First-principles data

an extra Sb atom in OSG (SiCOH) with a methyl group on every Si (averaged over the lowest-energy site in each cell) was studied in DD-PBE0 on r²SCAN geometries (remark: not checked against measurements; the glass is a bond-switching model), where its (2+/+) thermodynamic transition level above the valence band edge equals 2.29 eV, its (+/0) thermodynamic transition level above the valence band edge equals 4.30 eV and its (0/−) thermodynamic transition level above the valence band edge equals 6.76 eV.